Simulation summary

formula  symmetry  system  method  remark  result
wurtzite gallium(III) nitride  P6_3mc, no. 186  Ca on the Ga site, charge +1, spin 1, about Cs symmetry, nucleus: Ga with 4 N at 1.93 to 1.95 Å, 3.4 Å from the atom with the most spin, mean of 2 alike  hybrid DFT (HSE06)  -  nuclear quadrupole coupling constant (NQCC) of gallium-69 -4.32 MHz; quadrupolar asymmetry parameter ηQ 0.32; N↑ − N↓ in the atom's Voronoi cell -0.003 electrons; s-projected spin magnetization within the atom's PAW sphere -0.001 electrons; site-projected net spin of p character (PAW sphere) -0.002 electrons; d-orbital spin population in the atom's PAW sphere 0.001 electrons
H adatoms on the stepped Ir(211) surface  -  15.1 H/nm² adlayer (11 per cell), weakest-bound atom in its most stable position, in the presence of the other adatoms  rev-vdW-DF2  -  lowest of the three H normal-mode frequencies in a rigid host 612 cm⁻¹; middle of the three vibrational frequencies of H (host atoms fixed) 929 cm⁻¹; wavenumber ν̃ of the highest of three localised hydrogen vibrations in a static lattice 1449 cm⁻¹
aqueous reaction of H3PO4 with Si(NH2)2(OH)–NHSiH3 (a molecular model of silicon nitride) to cleave the Si–N linkage  -  without additional explicit water molecules, etchant 1 mol L⁻¹, associative route  ωB97M-V/C-PCM//B3LYP-D4  this method missed its lab check; the change with temperature is unreliable; probably overstates the barrier, as another protonated group would leave first; ωB97M-V's Si-N barriers are far below those from measured etch rates  log10 of the per-bond transition state theory rate in s⁻¹ at 80 °C in 1 M etchant 7.7; log10 of the per-bond transition state theory rate in s⁻¹ at 160 °C in 1 M etchant 8.8
reaction Mo((CH3)3CN)2(N(CH3)2)2* + H* → Mo((CH3)3CN)2(N(CH3)2)* + HN(CH3)2* on Si-terminated Mo5Si3(110)  -  -  optB88-vdW//rev-vdW-DF2  the same calculation in rev-vdW-DF2 missed its lab check; the saddle is only one stage's, and another may be higher; DFT didn't follow the whole path  activation energy relative to the separately adsorbed reactants 1.52 eV
Hf(CpH)(NH2)Cl2 adsorbed on Hf/N-terminated HfN(100)  -  -  rev-vdW-DF2  -  d_min(Hf–N), adsorbate Hf to surface N 2.23 Å; shortest Hf-Hf bond length at the adsorbate/surface interface 3.12 Å; d_min(C–Hf), adsorbate C to surface Hf 2.51 Å; d_min(Cl–Hf), adsorbate Cl to surface Hf 2.54 Å; d_min(N–Hf), adsorbate N to surface Hf 2.27 Å; maximum Hf-C bond length within the adsorbate 2.52 Å
freestanding (001)-oriented ZrO2 thin film 6 cation layers thick, cut from the ferroelectric orthorhombic Pca2_1 phase  -  polar axis c, with 1 × (O added as a peroxide) on each face per 27 Å² cell, faces named by its polarization as cut  PBEsol on r2SCAN+rVV10 geometries  not checked against measurements; the film left that phase as it relaxed, and what it became depends on the search  electron potential energy in vacuum outside the positive polar surface minus that outside the negative one 0.00 eV
a-GaZnO (Ga:Zn = 5:1)  -  O atom (bonded to 2 Ga and 1 Zn; 3.88 Å from the defect) at interstitial H (charge -1; as H on metal; nearest metals Ga at 1.7 Å, Ga at 1.8 Å, Ga at 2.8 Å, Ga at 3.0 Å and Ga at 3.6 Å)  DFT (r2SCAN)  such values missed their lab check; a learned potential made the glass; usually not the lowest form at this charge; includes a lasting rearrangement of the glass  C_Q(¹⁷O) 5.42 MHz; ηQ 0.48
ScF3(100) at its fivefold site  -  top Sc atom (originally bonded to 5 F) carrying 3 C2H5 (the surface has 3 F fewer), 1.62 nm² cell  r2SCAN+rVV10  includes a rearrangement of the surface  Bader charge of the Sc atom 2.09 e; total ligand charge from Bader analysis -1.62 e; distance the Sc atom is displaced outwards 0.01 Å; minimum bond length of the Sc atom to the surface 2.01 Å; number of bonds anchoring the scandium atom to the surface that remain 3
a-GaZnO (Ga:Zn = 1:1)  -  Ga atom (neighbours O at 1.86, 1.89, 2.02 and 2.21 Å; H at 1.59 Å; nearest metal Ga at 2.84 Å; 1.59 Å from the defect) at an O vacancy holding two H (charge 0; as two H on metals; the missing O was bonded to 2 Ga and 1 Zn; nearest metals Ga at 1.8 Å, Ga at 2.1 Å, Zn at 2.1 Å, Ga at 3.5 Å and Zn at 3.7 Å)  LAK ΔSCF on r2SCAN geometries  not checked against measurements; a learned potential made the glass  Ga 2p chemical shift in binding energy, referenced to the average of all Ga sites in the defect-free film 0.33 eV
bare (-111) surface of monoclinic HfO2  -  surface Hf atom (bonded to 6 O, and to C of the adsorbate; 0.8 Å below the adsorbate-free surface's top heavy atom) beside intact adsorbed AlMe3, 0.76 nm⁻² coverage  HSE06 ΔSCF on r2SCAN+rVV10 geometries  its lab check passed, but had no case like this; its calibration, in a metal, may not carry over; less sure for a transition metal in a compound  Hf 4f7/2 core ionization energy (relative to the vacuum level of the surface with no adsorbate, calibrated using one experimental peak) 21.58 eV
zinc(II) selenide  F-43m, no. 216  Se-site As in the core of the 30° Se-core Shockley partial, Burgers vector 1/6⟨112⟩, line direction ⟨110⟩, glide plane (111), lowest-energy core found, one defect per 16.0 Å of line  DFT (r2SCAN)  this method missed its lab check in Si; includes the potential of a charged line, which depends on the cell  binding energy to the dislocation (positive = attractive) for a mid-gap Fermi level, charge state +1 at the core and -1 in the bulk 0.80 eV; segregation energy to the dislocation for charge state +1, sign chosen so that positive means attraction 2.43 eV; segregation energy to the dislocation for charge state -1, sign chosen so that positive means attraction -0.22 eV
the reaction AlF2I* → AlF2* + I* on Al-terminated Ni2Al3(10-11)  -  -  harmonic transition-state theory on optB88-vdW//rev-vdW-DF2  the same calculation in rev-vdW-DF2 missed its lab check on barriers  log₁₀ of the forward rate constant kf (s⁻¹) at 200 °C 9.9; log₁₀ of the forward rate constant kf (s⁻¹) at 300 °C 10.4; log₁₀ of the forward rate constant kf (s⁻¹) at 400 °C 10.8; log10 of the site-normalized backward rate constant in s⁻¹ at unit coverages, 300 °C 10.5; log10 of the reactive uptake coefficient per gas-surface collision at T = 300 °C 0.0
Ru  P63/mmc  randomly placed Sn atoms on Ru sites, 3.1 per 100 lattice sites  DFT (PBEsol)  -  g(EF), electronic density of states per atom at the Fermi level 0.80 states/(eV atom)
perovskite-type KNbO3  -  (110) epitaxial film, -2% in-plane biaxial strain, Amm2 (No. 38), apc ≤ bpc, single-domain, T = 0 K, strain held fixed  r2SCAN+rVV10 with PBEsol's Born charges and ε∞  this method missed its lab check; the cell is polar, so this may be a frozen ferroelectric's response  directionally averaged static relative permittivity εr 83.8; static relative permittivity along the film normal 26.7; static εr (E ∥ a) 30.4; static permittivity εb 30.4; static permittivity εc 191
Ge4SeS3  P-1  Te on S's site, an ordered alloy, on the 2i site with 3 Ge neighbours at a mean 2.43 Å  DD-RSH-CAM  -  only stable charge state q 0.00 e
Si dangling bond (backed by three O) with As in place of the Si near the interface of SiO2 on Si(110)  -  in the amorphous SiO2, 4.3 Å away from interface 2  HISS  one site in one model; shallow levels aren't counted  q for all EF within the Si band gap 0.00 e
shorted FeCAP made of (001)-oriented Pca21 Hf0.5Zr0.5O2 and W(110) electrodes  -  8 cation planes, ordered alloy, strained bcc tungsten electrodes, atomically sharp interfaces, single domain, cubic-fluorite-referenced polarization pointing from the bottom to the top electrode, one additional H atom between cation planes 2 and 3 from the bottom, areal density one per 79 Å², net charge zero  PBEsol with a finer k-mesh on r2SCAN+rVV10 geometries  not checked against measurements  ΔEf(added H), H2 reference at 0 K, uncorrected 0.90 eV
reaction of Si(CH3)4 with PH3 to form CH3Si(CH3)2PH2 and CH4 in the gas phase  -  -  ωB97M-V//ωB97X-D3(BJ)  -  heat of reaction ΔH at 298 K -18.6 kJ/mol; Gibbs free energy of the products relative to the reactants at 100 °C and 1 bar -23.1 kJ/mol; Gibbs free energy of the products relative to the reactants at 200 °C and 1 bar -24.2 kJ/mol; Gibbs free energy of the products relative to the reactants at 300 °C and 1 bar -25.2 kJ/mol; Gibbs free energy of the products relative to the reactants at 400 °C and 1 bar -26.3 kJ/mol
amorphous InGaZnO4 (cooled at 3 K/ps)  -  Ga atom (with a share of the trapped electrons; neighbours O at 1.88, 1.89 and 1.92 Å; nearest metal Ga at 2.60 Å; 1.68 Å from the defect) at an O vacancy with one H 3.7 Å away (charge -1; as H on metal; the missing O was bonded to 1 In, 1 Ga and 2 Zn; the metals nearest to the vacant site are Ga at 1.2 Å, Ga at 1.7 Å, Ga at 2.8 Å, Zn at 3.0 Å and In at 3.3 Å)  r2SCAN ΔSCF  not checked against measurements; a learned potential made the glass; it may ionize in a larger cell; metals trap two of the electrons, and in HSE06 such forms are almost never as stable as charge +1; without the cell's charged background, about 0.2 eV higher per unit of positive charge  Ga 2p chemical shift in binding energy, referenced to the average of all Ga sites in the defect-free film -0.95 eV
rutile germanium oxide  P4_2/mnm, no. 136  Sn on the Ge site, neutral charge state  r2SCAN + T-matrix  not checked against measurements  minimum resonant phonon-scattering frequency, sharp or broad, from the phase shifts δ(ω) 4.3 THz
amorphous In-Ga-Zn oxide (In:Ga:Zn = 2:1:3)  -  In atom (with a share of the trapped electrons; neighbours O at 2.11, 2.19, 2.26 and 2.57 Å; nearest metal Zn at 2.57 Å; 1.8 Å from the defect) at an O vacancy holding one H (charge -1; as H on metal; the missing O was bonded to 1 In and 2 Zn; nearest metals Zn at 1.2 Å, In at 1.8 Å, Zn at 2.0 Å, Zn at 3.2 Å and Zn at 3.3 Å)  HSE06 ΔSCF on r2SCAN geometries  not checked against measurements; a learned potential made the glass; it may ionize in a larger cell; metals trap two of the electrons, and in HSE06 such forms are almost never as stable as charge +1; without the cell's charged background, about 0.2 eV higher per unit of positive charge  In 3d chemical shift in binding energy, referenced to the average of all In sites in the defect-free film -0.62 eV
the gas-phase dissociative electron attachment e⁻ + Pt(MeCp)Me2(NH2) → Pt(MeCp)Me2 + NH2⁻  -  -  ωB97M-V//ωB97X-D3(BJ)  not checked against measurements  thermochemical threshold at 0 K 1.41 eV
the gas-phase ligand exchange Ru(MeCp)2 + Al(CH3)3 → Ru(MeCp)(CH3) + Al(MeCp)(CH3)2  -  -  ωB97M-V//ωB97X-D3(BJ)  not checked against measurements; one step's saddle wasn't found in DFT  enthalpy of the singlet transition state for step 1 of 2 relative to the separated reactants at 298 K 135.6 kJ/mol
reaction OH* → H* + O* on Ru/Si-terminated CsCl-type RuSi(110) precovered with 13.4 O per nm²  -  slab cell with a surface area of 0.97 nm²  rev-vdW-DF2  the layer has a lower arrangement that the search missed; the barrier may be too high, as the path starts above the reactants' lowest state; the surface itself rearranges; counts from the reactant's rearranged layer; the top may be too high, as its layer is in a higher form than the reactant's; may include a further rebuilding of the surface  stretched O-H bond length in the TS geometry (bond breaking) 1.54 Å; imaginary frequency of the transition state (magnitude, rigid slab) 502 cm⁻¹; net charge on the adsorbate at the saddle point (Bader partitioning) -1.12 e; ZPE(TS) − ZPE(reactant state) -0.16 eV
heavily doped GaP (F-43m) with 3.12% substitution of P by Si ([Si] = 7.7×10²⁰ cm⁻³)  -  periodic dopants in charge state q = 0, undoped lattice parameters from r2SCAN, w/o SOC  LAK on r2SCAN geometries  not checked against measurements  no. of itinerant holes per dopant atom 1
ordered Hf0.5Zr0.5O2  P2_1, no. 4  K on the Zr site, alloy with an ordered atomic arrangement  DD-RSH-CAM  a charge may not be stable  (2-/1-) charge transition level above the VBM 2.10 eV; (2-/1-) charge transition level below the CBM 4.62 eV; (3-/2-) charge transition level above the VBM 2.29 eV; (3-/2-) charge transition level below the CBM 4.43 eV
palladium solute at the Σ11[1-10](113) symmetrical tilt grain boundary in face-centered cubic rhodium  -  solute concentration at the boundary of 1 atom/0.84 nm²  DFT (r2SCAN)  this method missed its lab check  lowest segregation energy, referenced to a substitutional site in bulk Rh (negative values favour segregation) -0.17 eV
hydrolysis of the Si–O bond in the SiO2 cluster model SiF3-OSi(OH)3 by H2O in aqueous solution  -  associative mechanism, in pure water, 4 extra water molecules treated explicitly  LC-ωPBE-D3(BJ)/SMD//B3LYP-D4  this method missed its lab check  ΔG of the reactant complex vs. separated reactants (25 °C) 13.4 kJ/mol; free-energy difference at 25 °C (first intermediate, an adduct, minus separated reactants) 6.2 kJ/mol; TS2 free energy referenced to the free reactants (H-transfer step, T = 25 °C) 9.4 kJ/mol; Gibbs energy ΔG of the 2nd intermediate (addition complex) relative to the infinitely separated reactants at 25 °C 1.5 kJ/mol; G(TS3, H transfer) − G(isolated reactants) at 25 °C 25.5 kJ/mol; free energy of adduct intermediate IM3 with respect to the isolated reactants at 25 °C 20.5 kJ/mol
(101)-oriented alpha-cristobalite SiO2 with a silanol number of 4.9 OH/nm2 (all single silanols)  -  reaction O-SiH2Me* + H2O → O-SiHMe(OH)* + H2 (co-reactant's ligand exchange; following O-H* + SiH3Me → O-SiH2Me* + H2; the grafted Si is bonded to one O of the surface), A_cell = 1.63 nm²  transition-state theory on HSE06-D3(BJ)//r2SCAN+rVV10 with a CCSD(T) cluster correction  r2SCAN+rVV10 missed its lab check on barriers  common logarithm of the reaction rate in s⁻¹ per open site under 1 Torr of reactant gas at 100 °C -12.4; common logarithm of the reaction rate in s⁻¹ per open site under 1 Torr of reactant gas at 200 °C -9.9; common logarithm of the reaction rate in s⁻¹ per open site under 1 Torr of reactant gas at 300 °C -8.2; common logarithm of the reaction rate in s⁻¹ per open site under 1 Torr of reactant gas at 400 °C -7.0; log10 k for the surface reaction of the adsorbed reactant (k in s⁻¹, 100 °C) -9.7; log10 k for the surface reaction of the adsorbed reactant (k in s⁻¹, 200 °C) -5.6
gas-phase abstraction Pt(MeCp)(CH3)3 + O → Pt(MeCp)(CH2)(CH3)2 + OH  -  -  ωB97M-V//ωB97X-D3(BJ)  this method missed its lab check on transition metals' reaction enthalpies  heat of reaction ΔH at 298 K -12.4 kJ/mol; Gibbs free energy of the products relative to the reactants at 100 °C and 1 bar -22.9 kJ/mol; Gibbs free energy of the products relative to the reactants at 200 °C and 1 bar -26.3 kJ/mol; Gibbs free energy of the products relative to the reactants at 300 °C and 1 bar -29.8 kJ/mol; Gibbs free energy of the products relative to the reactants at 400 °C and 1 bar -33.4 kJ/mol
aqueous [Y(C5H7O2)(OH)(H2O)5]⁺  -  square antiprismatic, singlet, ligand bound by 2 carbonyl O; ligand, in any protonation state: acetylacetonate  ωB97M-V/SMD//B3LYP-D4 with 12 explicit outer waters  -  total charge on the outer waters from IAO population analysis 0.11 e
wurtzite zinc(II) oxide  P6_3mc, no. 186  Ir on the Zn site, charge +1, spin 1, about Cs symmetry, nucleus: Zn with 4 O at 1.95 to 1.96 Å, 3.4 Å from the atom with the most spin, mean of 2 alike  PBEsol on HSE06 geometries  the isotropic part lacks core polarization  isotropic hyperfine coupling constant of ⁶⁷Zn 8.35 MHz; axial hyperfine parameter b(⁶⁷Zn) (where A∥ = a + 2b) 0.82 MHz